Computed values

According to DFT (LDA), InB7N8 (Amm2) has a computed bandgap of 0.9 eV.